Calculated properties

When Ce3 Cs4 Na1 Te8 (No. 166) is calculated with HSE, the largest magnitude of the magnetisation integrated over one Ce-centred atomic sphere is 1.01 Bohr magnetons and the largest magnitude of the magnetisation integrated over one Te-centred atomic sphere is 0.21 Bohr magnetons.
We ran r²SCAN on B2 Lu1 O6 Sc1 (No. 148) and found that its volume per atom is 11 Å³ per atom.